DFT results

Formula; Space group; Theory; Result
Zn7Ni8MnC32N32; P-42m; DFT-r2SCAN; enthalpy of formation 0.2 eV atom⁻¹
(110) MnAs2 surface; Pnnm; DFT-r2SCAN; E_vac − EF 4.7 eV